crystal & system & method & remark & result \\
\hline
the reaction Ti(CH3)Cl3* → Ti(CH3)Cl2* + Cl* on Al-terminated γ-TiAl(110) precovered with 8.8 Cl per nm² & 1.37 nm² cell & harmonic transition-state theory on rev-vdW-DF2 & this method missed its lab check on clean surfaces' barriers; the surface itself rearranges; counts from the reactant's rearranged layer; the top may be too high, as its layer is in a higher form than the reactant's; the search may have missed a lower arrangement of the layer; may include a further rebuilding of the surface; the layer is metastable; only an estimate, as no saddle converged; may be too fast, as any rise to the separated fragments isn't counted & log10 of the probability of reaction per impinging gas molecule at 300 °C, provided the layer does not block it -26.4 \\
a-InZnO (In:Zn = 1:5) & Zn atom (bonded to 4 O at 1.85 to 2.04 Å), quenched structure 3, no defects & HSE06 on r²SCAN geometries & such values missed their lab check; a learned potential made the glass; the sign means little, as η is near 1 & ⁶⁷Zn quadrupole coupling C_Q (eQV_zz/h) -23.8 MHz \\
reaction Rh(acac)(cod)* → Rh(CH3C(O)CHC(CH2)O)(cod)* + H* on Rh(111) precovered with 5.1 O per nm² & 1.57 nm² cell, acac: acetylacetonate, cod: 1,5-cyclooctadiene & harmonic transition-state theory on rev-vdW-DF2 & this method missed its lab check on clean surfaces' barriers; any barrier to entering the layer is left out; may be too fast, as any rise to the separated fragments isn't counted & log10 of the probability of reaction per impinging gas molecule at 300 °C, provided the layer does not block it 0.0 \\
gaseous GaMe2(NSi2H6) & name: (disilylamido)dimethylgallium & binary-encounter-Bethe (BEB) theory on G0W0 levels//ωB97X-D3(BJ) & this method missed its lab check & σ$_{max}$ (total electron-impact ionization) 20.3 Å² \\
CH$_{3}$ adsorbed on Mo(110) with a precoverage of 2.9 (CH$_{3}$)$_{3}$CN nm⁻² & lateral cell area: 1.75 nm² & optB88-vdW//rev-vdW-DF2 & the same calculation in rev-vdW-DF2 missed its lab check on clean surfaces; the clean surface's cell may differ in width & E$_{ads}$ − E$_{ads}$(clean surface), positive if weaker 0.10 eV \\
the aqueous cleavage of the Al-N bond of AlF2(H2O)-NHAl(OH)2(H2O) (a cluster model of AlN) by F⁻ & 3 further explicit waters, etchant at 1 mol/L, a path on which the metal first binds the new group & LC-ωPBE-D3(BJ)/SMD//B3LYP-D4 & this method missed its lab check; the metal has fewer neighbors than in many solids, so may react far more easily than its film; the metal may hold too few waters; ωB97M-V's barriers on metals are below measured ones; forms with a further bridge, which can be much lower, were left out & ΔG‡ at 25 °C (maximum rise in G from the reactants or any prior minimum) 51.5 kJ/mol; log10 of the reaction rate per bond in 1/s from the Eyring equation at 25 °C with 1 M etchant 3.8 \\
amorphous phase of In-Ga-Zn-O with 3:1:1 cation stoichiometry & mean spectrum of 8 random O atoms, non-defective cell, melt-quench realization 5, spectrum broadened by 1 eV, photon energies calibrated using the experimental ZnO peak & r²SCAN with half a core hole & such values missed their lab check; a learned potential made the glass & photon energy at which the O K-edge absorption cross section first reaches 0.25 Mb 531.55 eV; absorption-weighted mean photon energy ⟨E⟩ at the O K edge from 528 to 548 eV 538.57 eV; E$_{peak}$ (O K-edge XAS, peak 1 of 2) 534.6 eV; energy position of oxygen K-edge XANES peak 2 of 2 537.9 eV \\
CF$_{3}$CHCF$_{3}$⁺ (rearranged) + F + 2e⁻ channel in the electron ionization of gas-phase CF$_{3}$CHFCF$_{3}$ & parent molecule: 1,1,1,2,3,3,3-heptafluoropropane & CCSD(T)//ωB97X-D3(BJ) & - & minimum energy thermochemically required for the reaction at 0 K 14.05 eV \\
added Li atom in a-W$_{4}$N & largest-void insertion with ionic relaxation, mean of the per-site values & r2SCAN meta-GGA & a learned potential made the glass & q$_{Bader}$(Li) at the energy minimum 0.82 e; V$_{B}$(Li), relaxed site 2.5 Å3; magnetic moment of Li at rest 0 μ_B; d$_{min}$(Li–X) at rest, X = any neighbouring atom 1.83 Å \\
a-InZnO (In:Zn = 1:2) & Zn atom (bonded to 4 O; 2.66 Å from the defect) at an O vacancy holding two H (charge 0; as two H on metals; the missing O was bonded to 1 In and 3 Zn; nearest metals Zn at 1.9 Å, Zn at 2.0 Å, In at 2.1 Å, Zn at 2.7 Å and Zn at 2.9 Å) & HSE06 on r²SCAN geometries & such values missed their lab check; a learned potential made the glass; the sign means little, as η is near 1 & ⁶⁷Zn quadrupole coupling C_Q (eQV_zz/h) -34.6 MHz \\
rearranged fluorinated (-111)-oriented monoclinic HfO$_{2}$ surface with F, after adsorption of 1.5 × 10¹⁴ HF molecules/cm² & A = 1.31 nm² per surface cell & HSE06//r²SCAN+rVV10 & a rebuilt layer, which a real surface needn't reach & valence band maximum of the slab's upper half relative to vacuum -10.64 eV; vacuum-referenced CBM projected on the upper half of the slab -3.81 eV \\
an As vacancy with added 2 F near the interface of Al2O3 on Ga-terminated GaAs(001) & 1.7 Å into the GaAs from interface 1, the upper cation-terminated (001) face of GaAs against Al2O3 & HSE06 hybrid DFT & one site in one model; the defect moves or rebonds away from this site; includes a wider rearrangement of the stack; a lower state of another sort isn't counted; not checked against measurements & binding energy against dissociation into 2 free F atoms (positive = bound), with charge +1 conserved 9.60 eV; dissociation energy into 2 free F atoms, Fermi level at the VBM of GaAs 9.60 eV; binding energy relative to 2 free F atoms (positive if bound), Fermi level at mid-gap of GaAs 9.60 eV \\